Calculated properties

amorphous InGaZnO4 of low density (4.75 g/cm³), O atom (of a hydroxyl; neighbours Zn at 1.98 Å (which has 4 O), Zn at 2.10 Å (3 O), In at 2.44 Å (5 O); H at 0.976 Å; 0.98 Å from the defect) at two interstitial H from a split H2 (charge 0; as one H on metal and a hydroxyl; the metals nearest to either H are In at 1.7 Å, Zn at 2.4 Å, Zn at 2.4 Å, In at 2.8 Å and Zn at 3.4 Å); r2SCAN meta-GGA (remark: such values missed their lab check; a learned potential made the glass; the structure isn't a minimum in HSE06); quadrupole coupling C_Q of ¹⁷O -5.73 MHz; field-gradient asymmetry η 0.35